Calculated properties

rev-vdW-DF2 predicts that the transition state for diffusion of S into the Ni/Si-terminated NiSi(111) surface (axes b < a < c, 1.3 S atoms/nm², between its most stable site up to 2.15 Å deep and that 2.15 to 4.3 Å deep) (remark: the saddle leads to a state with a displaced host atom) has a vibrational wavenumber of S in the frozen host (lower of two modes normal to the path) of 201 1/cm and a S vib. freq. (fixed host, higher of 2 modes ⊥ to path) of 394 1/cm.
rev-vdW-DF2 predicts that the transition state for diffusion of S into the Rh(111) surface (1.8 S atoms/nm², between its most stable site on the surface and that up to 2.15 Å deep) (remark: the saddle leads to a state with a displaced host atom) has a vibrational wavenumber of S in the frozen host (lower of two modes normal to the path) of 275 1/cm and a S vib. freq. (fixed host, higher of 2 modes ⊥ to path) of 485 1/cm.
rev-vdW-DF2 gives atomic S on the Si-terminated tetragonal MoSi2(112) surface (S coverage 1.2 atoms/nm², lowest-energy site) a lowest of the three vibrational frequencies of S (host atoms fixed) of 195 1/cm, a middle of the three vibrational frequencies of S (host atoms fixed) of 266 1/cm and a frozen-host frequency of the hardest of the three vibrational modes of the sulfur atom of 323 1/cm.
rev-vdW-DF2 predicts that S(ads) on the Si-terminated (111) face of CoSi2 (S coverage 2.0 atoms/nm², lowest-energy site) has a lowest of the three vibrational frequencies of S (host atoms fixed) of 138 1/cm, a middle of the three vibrational frequencies of S (host atoms fixed) of 158 1/cm and a frozen-host frequency of the hardest of the three vibrational modes of the sulfur atom of 307 1/cm.
rev-vdW-DF2 predicts that subsurface interstitial S under the Ru(0001) surface (1.7 S atoms/nm², most stable site 2.15 to 4.3 Å deep) (remark: metastable, as a structure with a displaced host atom lies lower) has a lowest of the three vibrational frequencies of S (host atoms fixed) of 435 1/cm, a middle of the three vibrational frequencies of S (host atoms fixed) of 471 1/cm and a frozen-host frequency of the hardest of the three vibrational modes of the sulfur atom of 473 1/cm.